DFT results

DFT (r2SCAN) gives a neutral Ag vacancy defect in Cs₂AgF₅ (P4/mmm) (simulation box of 32 atoms) (remark: doubtful) a net magnetic moment of the simulation cell (spin only) of 3 μB.
DFT (r2SCAN) gives a neutral Cu antisite on the Si site (site 1 of 2) in CuGaSi₂O₆ (R3) (simulation box of 40 atoms) a net magnetic moment of the simulation cell (spin only) of 3 μB and a largest local magnetic moment (spin contribution) of 0.664 μB.
DFT (r2SCAN) gives a Ti atom occupying a Zn lattice site (site 3 of 8) in ZnS (zinc monosulfide) (P3m1) (1 out of 24) a net magnetic moment of the simulation cell (spin only) of 2 μB and a largest local magnetic moment (spin contribution) of 1.484 μB.
DFT (r2SCAN) gives an O atom occupying a C lattice site in YCoC (P4₂/mmc) (1 out of 8) (remark: doubtful) a net magnetic moment of the simulation cell (spin only) of 8.727 μB.
DFT (r2SCAN) predicts that neutral interstitial F in Al₄N₃P (Pm) (simulation box of 32 atoms) (remark: doubtful) has a net magnetic moment of the simulation cell (spin only) of 0.333 μB and a largest local magnetic moment (spin contribution) of 0.062 μB.
EV93 predicts that Pb substituting for Al (site 1 of 2) in CaAl2O4 (P21/m) (1 in 8) has a net magnetic moment of the simulation cell (spin only) of 0.997 μB and a largest local magnetic moment (spin contribution) of 0.268 μB.
DFT (r2SCAN) predicts that a Ta atom occupying an Y lattice site in orthorhombic lanthanum yttriate (Pnma) (1 out of 8) has a net magnetic moment of the simulation cell (spin only) of 2 μB.
hybrid DFT (HSE06) gives a Re atom occupying a Cu lattice site in chalcopyrite copper aluminium ditelluride (1 out of 10) a net magnetic moment of the simulation cell (spin only) of 2 μB and a largest local magnetic moment (spin contribution) of 1.291 μB.